{"compound": "bare W(110) slab", "system": "reaction [C2H3O2]* + Mo(CO)6 → [C2H3O2]Mo(CO)5* + CO at a full inhibitor layer of acetic acid (bound by AcOH → C2H3O2* + ½ H2; 7.4 per nm²), less one molecule per cell,, 1.48 nm² slab cell, gas phase at 10 Pa", "method": "transition-state theory on r²SCAN+rVV10", "remark": "not checked against measurements; a lower path may exist; with estimated vibrations", "log10 of the net rate per site in s⁻¹, ignoring competing reactions (150 °C)": -22.5, "log10 of the net rate per site in s⁻¹, ignoring competing reactions (250 °C)": -18.7, "log10 of the net rate per site in s⁻¹, ignoring competing reactions (350 °C)": -16.1}
{"compound": "bare Cu(111) slab", "system": "reaction [C5H7O2]* + Hf(OtBu)4 → OtBu* + [C5H7O2]Hf(OtBu)3* (Hf(OtBu)4 = tetrakis(tert-butoxo)hafnium) at a full inhibitor layer of acetylacetone (enol) (bound by Hacac → C5H7O2* + ½ H2; 2.7 per nm²), 1.48 nm² slab cell, gas phase at 10 Pa", "method": "transition-state theory on optB88-vdW//r²SCAN+rVV10", "remark": "not checked against measurements; a product has no bond to the surface, and might desorb; from a constrained structure, not a true saddle; with estimated vibrations", "log10 of the net rate per site in s⁻¹, ignoring competing reactions (150 °C)": -6.6, "log10 of the net rate per site in s⁻¹, ignoring competing reactions (250 °C)": -6.2, "log10 of the net rate per site in s⁻¹, ignoring competing reactions (350 °C)": -5.9}
{"compound": "a-Si3N4 with an areal density of 4.3 per nm² for NH2 and 4.3 per nm² for NH", "system": "reaction N-[C3H7Cl2Si]* + HfCp(NMe2)3 → N-Hf(C5H5)(NMe2)2* + [C3H7Cl2Si]NMe2 (HfCp(NMe2)3 = (cyclopentadienyl)tris(dimethylamido)hafnium) at a full inhibitor layer of trichloro(propyl)silane (bound by Si(nPr)Cl3 + H* → SiC3H7Cl2* + HCl; 2.6 per nm²), less one molecule per cell,, 1.16 nm² slab cell, gas phase at 10 Pa", "method": "transition-state theory on ωB97M-V//r²SCAN+rVV10", "remark": "not checked against measurements; from a constrained structure, not a true saddle; its edge-sharing tetrahedra may be unusually reactive; one patch of a glass that a learned potential made; the final products' energy is unknown; the slab has a lower form; with estimated vibrations", "log10 of the net rate per site in s⁻¹, ignoring competing reactions (150 °C)": -41.0, "log10 of the net rate per site in s⁻¹, ignoring competing reactions (250 °C)": -34.5, "log10 of the net rate per site in s⁻¹, ignoring competing reactions (350 °C)": -30.1}
{"compound": "amorphous SiO2 film surface with an areal OH density of 4.1/nm²", "system": "reaction O-H* + HfI4 → O-HfI3* + HI at a full inhibitor layer of trimethoxy(propyl)silane (bound by Si(nPr)(OMe)3 + H* → SiC5H13O2* + CH4O; 2.8 per nm²), 1.45 nm² slab cell, gas phase at 10 Pa", "method": "transition-state theory on HSE06-D3(BJ)//r²SCAN+rVV10", "remark": "not checked against measurements; one patch of a glass that a learned potential made; the slab has a lower form; with estimated vibrations", "log10 of the net rate per site in s⁻¹, ignoring competing reactions (150 °C)": -13.2, "log10 of the net rate per site in s⁻¹, ignoring competing reactions (250 °C)": -10.9, "log10 of the net rate per site in s⁻¹, ignoring competing reactions (350 °C)": -9.3}
{"compound": "bare Mo(110)", "system": "reaction [C4H9S]* + MoO2(acac)2 → acac* + [C4H9S]MoO2(acac) (MoO2(acac)2 = bis(acetylacetonato)dioxomolybdenum) at a full inhibitor layer of butanethiol (bound by BuSH → C4H9S* + ½ H2; 5.9 per nm²), less one molecule per cell,, 1.54 nm² cell, gas at 10 Pa", "method": "transition-state theory on r²SCAN+rVV10", "remark": "not checked against measurements; from a constrained structure, not a true saddle; the separated products may be too high; with estimated vibrations", "log10 of the net rate per site in s⁻¹, ignoring competing reactions (150 °C)": -22.0, "log10 of the net rate per site in s⁻¹, ignoring competing reactions (250 °C)": -18.8, "log10 of the net rate per site in s⁻¹, ignoring competing reactions (350 °C)": -16.6}
{"compound": "OH-terminated a-Al2O3 (7.2 groups/nm²) following O–H* + Ru(tmm)(CO)3(g) → O–Ru(CO)3(tmm·H)*", "system": "reaction Ru(CO)3(tmm·H)* + H2 → Ru(CO)2(tmm·H)(H2)* + CO, 1.11 nm² slab cell, gas phase at 10 Pa", "method": "transition-state theory on r²SCAN+rVV10", "remark": "not checked against measurements; a higher saddle may lie on the way; a lower path may exist; one patch of a glass that a learned potential made; the ligand could probably leave far faster unaided; the precursor's own reaction is doubtful; the saddle covers only part of the step; the saddle may be that of another motion; the slab has a lower form; with estimated vibrations", "log10 of the net rate per site in s⁻¹, ignoring competing reactions (150 °C)": -11.1, "log10 of the net rate per site in s⁻¹, ignoring competing reactions (250 °C)": -7.8, "log10 of the net rate per site in s⁻¹, ignoring competing reactions (350 °C)": -5.5, "log10 of the net rate per site in s⁻¹, ignoring competing reactions (450 °C)": -3.9}
{"compound": "amorphous HfO2 with 6.7 OH per nm²", "system": "reaction O-H* + HfCp2Me2 → O-Hf(C5H5)2Me* + CH4 (HfCp2Me2 = bis(cyclopentadienyl)dimethylhafnium) at a full inhibitor layer of acetylacetone (enol) (bound by Hacac + OH* → C5H7O2* + H2O; 3.3 per nm²), 1.19 nm² cell, gas at 10 Pa", "method": "transition-state theory on optB88-vdW//r²SCAN+rVV10", "remark": "not checked against measurements; a spectator ligand has slipped on or left its metal; a surface atom is drawn up, over an unknown barrier; an unconfirmed saddle; one patch of a glass that a learned potential made; with estimated vibrations", "log10 of the net rate per site in s⁻¹, ignoring competing reactions (150 °C)": -18.3, "log10 of the net rate per site in s⁻¹, ignoring competing reactions (250 °C)": -15.3, "log10 of the net rate per site in s⁻¹, ignoring competing reactions (350 °C)": -13.3}
{"compound": "clean (100)-oriented TiN surface", "system": "reaction aniline → NHPh* + H* (by N-H scission, with the H going to the surface's N), 1.16 nm² slab cell, gas phase at 10 Pa", "method": "transition-state theory on r²SCAN+rVV10", "remark": "this method missed its lab check on sticking probabilities; the product can fall back, so it assumes a further step that takes 1 s; with estimated vibrations", "log10 of the net rate per site in s⁻¹, ignoring competing reactions (150 °C)": -6.8, "log10 of the net rate per site in s⁻¹, ignoring competing reactions (250 °C)": -6.9, "log10 of the net rate per site in s⁻¹, ignoring competing reactions (350 °C)": -8.0, "log10 of the net rate per site in s⁻¹, ignoring competing reactions (450 °C)": -8.8}
{"compound": "amorphous TiO2 film surface with an areal OH density of 4.1/nm²", "system": "reaction HfCl4 → HfCl4* (between the inhibitors) at a full inhibitor layer of trimethoxy(propyl)silane (bound by Si(nPr)(OMe)3 + H* → SiC5H13O2* + CH4O; 2.0 per nm²), 1.46 nm² slab cell, gas phase at 10 Pa", "method": "transition-state theory on ωB97M-V//r²SCAN+rVV10", "remark": "not checked against measurements; from a constrained structure, not a true saddle; one patch of a glass that a learned potential made; the product can fall back, so it assumes a further step that takes 1 s; the top may be a constrained point on the way into the layer; with estimated vibrations", "log10 of the net rate per site in s⁻¹, ignoring competing reactions (150 °C)": 1.1, "log10 of the net rate per site in s⁻¹, ignoring competing reactions (250 °C)": 3.3, "log10 of the net rate per site in s⁻¹, ignoring competing reactions (350 °C)": 2.7}
{"compound": "bare Co(0001)", "system": "reaction Ru(EtCp)2 → Ru(EtCp)* + EtCp* (Ru(EtCp)2 = bis(ethylcyclopentadienyl)ruthenium) at a full inhibitor layer of acetylacetone (enol) (bound by Hacac → C5H7O2* + ½ H2; 2.7 per nm²), 1.47 nm² cell, gas at 10 Pa", "method": "transition-state theory on rev-vdW-DF2//r²SCAN+rVV10", "remark": "not checked against measurements; from a constrained structure, not a true saddle; the final products' energy is unknown; with estimated vibrations", "log10 of the net rate per site in s⁻¹, ignoring competing reactions (150 °C)": -54.0, "log10 of the net rate per site in s⁻¹, ignoring competing reactions (250 °C)": -43.9, "log10 of the net rate per site in s⁻¹, ignoring competing reactions (350 °C)": -37.1}
{"compound": "amorphous Si2N2O with surface coverages of 1.7 nm⁻² for NH2, 3.4 nm⁻² for OH and 3.4 nm⁻² for NH", "system": "reaction N-H* + HfCl4 → N-HfCl3* + HCl, 1.18 nm² slab cell, gas phase at 10 Pa", "method": "transition-state theory on rev-vdW-DF2//r²SCAN+rVV10", "remark": "this method missed its lab check on sticking probabilities; a lower path may exist; includes a surface proton's move; its edge-sharing tetrahedra may be unusually reactive; one patch of a glass that a learned potential made; the slab has a lower form; with estimated vibrations", "log10 of the net rate per site in s⁻¹, ignoring competing reactions (150 °C)": -6.1, "log10 of the net rate per site in s⁻¹, ignoring competing reactions (250 °C)": -2.5, "log10 of the net rate per site in s⁻¹, ignoring competing reactions (350 °C)": -1.5, "log10 of the net rate per site in s⁻¹, ignoring competing reactions (450 °C)": -1.4}
{"compound": "disordered RuO2 layer on Ru(0001), with 3.8 OH per nm² (a model of ruthenium's native oxide)", "system": "reaction OH* + Hacac → acac* + H2O (Hacac = acetylacetone (enol)), 1.57 nm² cell, gas at 10 Pa", "method": "transition-state theory on r²SCAN+rVV10", "remark": "this method missed its lab check on sticking probabilities; an unconfirmed saddle; one patch of a glass that a learned potential made; with estimated vibrations", "log10 of the net rate per site in s⁻¹, ignoring competing reactions (150 °C)": 3.7, "log10 of the net rate per site in s⁻¹, ignoring competing reactions (250 °C)": 3.6, "log10 of the net rate per site in s⁻¹, ignoring competing reactions (350 °C)": 2.8, "log10 of the net rate per site in s⁻¹, ignoring competing reactions (450 °C)": 2.2}